Calculated properties

compound; space group; case; theory; ΔEf [eV per atom]
YbOs4Sb12; Im-3; -; DFT (r2SCAN); -0.16
Pt₂Be; #139; -; DFT (PBEsol); -0.58
Li₅MgOF₅; #12; no spin; r2SCAN+U; -3.10
Ga₃SbO₇; #167; -; DFT (r2SCAN); -1.79
SrYB₄; #191; -; DFT (r2SCAN); -0.26
Pb2HfO4; Fmm2; -; DFT-LDA; -2.28
HfSb₂Se₅; #164; -; r2SCAN+D4; -0.72
LiMg2In; I4/mmm; -; DFT (PBE); -0.15
NaPd₃O₄; #223; -; DFT (r2SCAN); -0.89
(HF)(NF₃); #4; -; r2SCAN+D4; -0.91
lanthanum cobalt manganese oxide (La₂CoMnO₆); #12; -; DFT (r2SCAN); -2.83
Ba₂CuRhN₂; #47; -; DFT (r2SCAN); -0.49
cobalt(II) hydride (CoH₂); #225; -; DFT (r2SCAN); 0.15
K2TiS3; Cmcm; -; DFT (r2SCAN); -1.60
LiMg4In; Amm2; -; DFT (r2SCAN); -0.10
Al₂BP₃O₁₂; #1; -; DFT (r2SCAN); -2.71